First-principles data

formula & symmetry & system & method & remark & result & experimental value \\
\hline
CoPt & P-3m1 & +0.5% biaxial strain in the (0001) plane & PBEsol & - & DOS within ~0.2 eV of E$_F$ 0.727 states/eV per atom; avg. Fermi velocity v$_F$ 4.784 10⁵ m/s; spin polarization near E$_F$ -45.33 %; largest local magnetic moment (spin contribution) 1.846 μ_B; local orbital moment on the most magnetic species 0.082 μ_B; energy relative to the unstrained structure 1.062 meV atom⁻¹ & unstrained CoPt (CuAuI type, P4/mmm): ordered moment = 1.6 μB (for Co, ordered) \\
ordered Cu$_2$SiTe$_{0.5}$Se$_{2.5}$ & Cm, monoclinic & - & r²SCAN & - & avg. NN distance at the Cu site (4 neighbors) 2.426 Å & - \\
GeTi & P$\bar{6}$m2, hexagonal & with the lattice vectors of SnGe & PBEsol & - & DOS within ~0.2 eV of E$_F$ 1.267 states/eV per atom; avg. Fermi velocity v$_F$ 1.483 10⁵ m/s; spin polarization near E$_F$ 7.42 %; largest local magnetic moment (spin contribution) 0.971 μ_B & - \\
C$_5$SiSn$_2$ & Pmm2, orthorhombic & - & PET-OMat-S (machine-learned potential) & - & wavenumber of the lowest-lying optical phonon at the Brillouin zone centre (negative if imaginary) -624.4 cm-1 & - \\
La2Au3AlSn4 & P-4m2 & - & PBEsol & doubtful & n(193 nm) 1.123 & - \\
Ca$_2$N$_5$Zr$_2$ & P4/mmm, tetragonal & with the lattice vectors of Ba$_2$Zr$_2$N$_5$ & SG4 & - & DOS within ~0.2 eV of E$_F$ 0.593 states/eV per atom & - \\
CoF$_3$Rb & P$\bar{3}$m1, trigonal & - & PBE+U & - & magnetization M 0.40 Bohr magnetons per atom & - \\
GePd$_2$Se$_6$ & C2/m, monoclinic & - & r2SCAN+D3(BJ) & - & enthalpy of formation -0.30 eV atom⁻¹ & - \\